Simulation summary

C$_{12}$H$_{14}$Cl$_{2}$N$_{2}$OSZn (#2) by r²SCAN+rVV10 shifted to the HSE06 gap -> refractive index at 589 nm (at 31° from a) 1.61, refractive index at 589 nm (at 31° from c) 1.86, refractive index at 589 nm (at 45° from b) 2.00
Zn$_{6}$ZrY$_{2}$ (#191) by r²SCAN -> mean Bader basin volume (Y) 15.9 Å³, mean Bader basin volume (Zr) 17.0 Å³, mean Bader basin volume (Zn) 20.1 Å³
In$_{2}$SrBa$_{6}$ (#12) by r²SCAN -> elastic constant (C11) 23.0 GPa, elastic constant (C12) 8.3 GPa, elastic constant (C13) 4.7 GPa, elastic constant (C22) 22.4 GPa, elastic constant (C23) 6.9 GPa, elastic constant (C33) 23.3 GPa
VNa$_{3}$O$_{3}$S (#161) by r²SCAN -> elastic constant (C11) 59.7 GPa, elastic constant (C12) 28.9 GPa, elastic constant (C13) 28.7 GPa, elastic constant (C33) 64.8 GPa, elastic constant (C44) 24.3 GPa, elastic constant (C14) 5.8 GPa